Simulation summary

crystal; symmetry; case; method; work function [eV]
Ni2 Ta1; -; film with its surfaces parallel to the (110) planes, about 11 Å thick, with Al for the outermost Ni; LDA; 4.34
(10-10) C1 N2 Ti3 surface; P-3m1; 5.2 Å film; PBEsol; 3.52